crystal, space group, system, theory, result
rhombohedral MgHgO2, "R-3m, No. 166", -, HSE06 hybrid DFT, "electron Fermi-surface complexity factor calculated with the HSE06 hybrid functional 9.2; minimum eigenvalue of the electron effective mass tensor at the HSE06 level 0.33 m0; me* (HSE06, heaviest direction) 1.46 m0; assured n-type complexity factor calculated with the HSE06 hybrid functional 9.2; assured m*_DOS,e (HSE06) 1.92 m0; minimum vertical separation between the two lowest conduction bands near the CBM (HSE06, up to 5 eV) 3.40 eV"
monoclinic LaGaTe2, "P2_1/m, No. 11", -, r2SCAN meta-GGA, compression modulus 47 GPa
monoclinic Ti16C5N3, "Cm, No. 8", -, r2SCAN meta-GGA, volume 12.9 A^3/atom
tetragonal Ta2Mo3, "I4/mmm, No. 139", (110) facet, r2SCAN meta-GGA, "molecular H2O adsorption energy (DFT, r2SCAN) -0.68 eV"
inverse spinel magnesium thioindate, "Imma, No. 74", -, DD-RSH-CAM with spin-orbit coupling, theoretical energy gap 2.39 eV
orthorhombic Cu4Te3Se, "Pmm2, No. 25", -, HSE06 hybrid DFT, theoretical energy gap 0.00 eV
cubic GdSn3, "Pm-3m, No. 221", -, r2SCAN meta-GGA, ρ_calc 8.19 g/cc; decomposition energy (negative if stable) 46 meV/atom; energy of cohesion 3.87 eV per atom; N(EF) 0.58 per eV per atom
hexagonal ErNiIn, "P-62m, No. 189", -, r2SCAN+rVV10, ρ_calc 9.86 g/cc; decomposition energy (negative if stable) 3 meV/atom; N(EF) 0.83 per eV per atom
MgGaVO4, P4122, (110) surface, r2SCAN+U, E_vac − E_VBM 4.99 eV
triclinic Ba24AuMo7O48, "P-1, No. 2", -, r2SCAN meta-GGA, ΔEf -2.69 eV per atom
GaAlAsP, I212121, "neutral Al vacancy, Al-rich", r2SCAN meta-GGA, defect formation enthalpy ΔHf 4.86 eV
orthorhombic Mg3V2O8 (magnesium orthovanadate), "Cmce, No. 64", point defect Cr(V), "the study of a defect (r2SCAN, against HSE06's band edges)", "defect formation energy for a midgap Fermi level, minimized over the allowed atomic chemical potentials 0.33 eV"
Li3Zn3Ge6O16, P21, -, r2SCAN meta-GGA, rigidity modulus 70 GPa; elastic modulus 181 GPa
antifluorite disodium sulfide, "Fm-3m, No. 225", -, HSE06 hybrid DFT, theoretical energy gap 3.57 eV
triclinic Cs24Cr7NbO28, "P1, No. 1", -, HSE06 hybrid DFT, ΔEf -1.74 eV per atom
orthorhombic PtSbTe, "Pbca, No. 61", -, r2SCAN+rVV10, rigidity modulus 33 GPa; elastic modulus 89 GPa